Compound  Symmetry  Method  Result
ScPuO5  C2/c  r²SCAN  absolute local spin moment on Pu including SOC 0.94 Bohr magnetons
Rh3Pd2Pt4  C2/m  r²SCAN  absolute local spin moment on Rh including SOC 0.91 Bohr magnetons; absolute local spin moment on Pd including SOC 0.40 Bohr magnetons; absolute local spin moment on Pt including SOC 0.35 Bohr magnetons; net spin magnetic moment including spin–orbit interaction 4.77 μB per formula unit
Cr3CoIr12  P4/mmm  r²SCAN  absolute local spin moment on Cr including SOC 2.35 Bohr magnetons; absolute local spin moment on Co including SOC 1.90 Bohr magnetons; absolute local spin moment on Ir including SOC 0.30 Bohr magnetons; net spin magnetic moment including spin–orbit interaction 1.73 μB per formula unit
PuURa2O6  #225  r²SCAN+U  absolute local spin moment on U including SOC 0.88 Bohr magnetons; absolute local spin moment on Pu including SOC 4.14 Bohr magnetons
TlGdAgTe3  Cmcm  r²SCAN+rVV10  absolute local spin moment on Gd including SOC 7.02 Bohr magnetons
FeBiO3  #148  r²SCAN+U  absolute local spin moment on Fe including SOC 4.01 Bohr magnetons
HgPdCe  #189  r²SCAN  absolute local spin moment on Ce including SOC 0.90 Bohr magnetons
PaIn2Hg2I6  #12  r²SCAN+rVV10  absolute local spin moment on Pa including SOC 0.96 Bohr magnetons
NaCl-type BiPu  -  r²SCAN+rVV10  absolute local spin moment on Pu including SOC 4.88 Bohr magnetons
Ti4PtZn3  Pmma  r²SCAN  absolute local spin moment on Ti including SOC 0.73 Bohr magnetons
AuRhZr2  #123  r²SCAN  absolute local spin moment on Zr including SOC 0.18 Bohr magnetons
Al8Mn4Th  #139  r²SCAN  absolute local spin moment on Mn including SOC 2.93 Bohr magnetons
Na3PuO6  #14  r²SCAN  absolute local spin moment on Pu including SOC 0.93 Bohr magnetons
double perovskite FeCa2SbO6  -  r²SCAN+U  absolute local spin moment on Fe including SOC 4.02 Bohr magnetons
GaFeHf2  #123  r²SCAN  absolute local spin moment on Hf including SOC 0.21 Bohr magnetons; absolute local spin moment on Fe including SOC 1.84 Bohr magnetons
CoCuPbF6  #15  r²SCAN+U  absolute local spin moment on Cu including SOC 0.77 Bohr magnetons; absolute local spin moment on Co including SOC 2.62 Bohr magnetons
Cs3WCl2F6  C2/m  r²SCAN+U  absolute local spin moment on W including SOC 0.41 Bohr magnetons; net spin magnetic moment including spin–orbit interaction 0.92 μB per formula unit
CuPuSbH  #156  r²SCAN  absolute local spin moment on Pu including SOC 4.41 Bohr magnetons
TlFeVSe3  P21/m  r²SCAN  absolute local spin moment on Fe including SOC 3.17 Bohr magnetons; absolute local spin moment on V including SOC 1.93 Bohr magnetons
Ti8PdSi2Bi4  #121  r²SCAN  absolute local spin moment on Ti including SOC 0.45 Bohr magnetons
PtNi3Co3  #176  r²SCAN  absolute local spin moment on Co including SOC 2.06 Bohr magnetons; absolute local spin moment on Ni including SOC 0.82 Bohr magnetons; absolute local spin moment on Pt including SOC 0.41 Bohr magnetons; net spin magnetic moment including spin–orbit interaction 8.43 μB per formula unit
CeYTe3  Cmcm  r²SCAN+rVV10  absolute local spin moment on Ce including SOC 1.02 Bohr magnetons
Zr4CoPt  I422  r²SCAN  absolute local spin moment on Co including SOC 0.90 Bohr magnetons
UCa2S4  #55  r²SCAN  absolute local spin moment on U including SOC 1.78 Bohr magnetons; net spin magnetic moment including spin–orbit interaction 1.89 μB per formula unit
NO2OsF6  #65  r²SCAN+rVV10  absolute local spin moment on Os including SOC 1.36 Bohr magnetons
Cu3Pt2Mn  #70  r²SCAN  absolute local spin moment on Mn including SOC 3.87 Bohr magnetons
CmO(OH)  P21/m  r²SCAN  Cm spin moment magnitude (with SOC) 6.21 Bohr magnetons
CuReCl6  C2/m  r²SCAN+rVV10  absolute local spin moment on Cu including SOC 0.44 Bohr magnetons; absolute local spin moment on Re including SOC 1.62 Bohr magnetons; net spin magnetic moment including spin–orbit interaction 1.94 μB per formula unit
CoSn2  Cmce  r²SCAN  absolute local spin moment on Co including SOC 0.67 Bohr magnetons
Sc5Ge2Sb  #140  r²SCAN  absolute local spin moment on Sc including SOC 0.23 Bohr magnetons; net spin magnetic moment including spin–orbit interaction 2.08 μB per formula unit
MnPbLi4O6  #5  r²SCAN+U  absolute local spin moment on Mn including SOC 2.66 Bohr magnetons
TiNpAcO6  #149  r²SCAN  absolute local spin moment on Np including SOC 1.64 Bohr magnetons; net spin magnetic moment including spin–orbit interaction 1.84 μB per formula unit